First-principles data

Crystal & Symmetry & Case & Method & Calculated E$_g$ [eV] \\
\hline
intermetallic Pt$_3$CuAl$_4$ & #47 & - & HSE06 hybrid DFT & 0.00 \\
intermetallic AgZnBi & #12 & +2.4% biaxial strain in the (010) plane, other dimensions held & r2SCAN meta-GGA & 0.00 \\